DFT results

PET-OMat-S (machine-learned potential) gives Hg2SeTe (P3m1, No. 156) a formation energy of -0.16 eV per atom.
When SnO (P4/nmm) is measured, the formation enthalpy is -68.4 kcal/mol (single crystal, 298 K). MACE-MPA-0 (machine-learned potential) predicts that SnO (Cmce, No. 64) (relaxed from Cmce form 1) (remark: doubtful: it includes the strain energy of another functional's geometry) has a formation energy of -1.28 eV per atom.
DFT-PBE predicts that TaW2SiGe5 (Cm, No. 8) (remark: doubtful: it includes the strain energy of another functional's geometry) has a formation energy of -0.04 eV per atom.
DFT (LDA) predicts that an isolated sheet of PbBr2 has a formation energy of -1.10 eV per atom.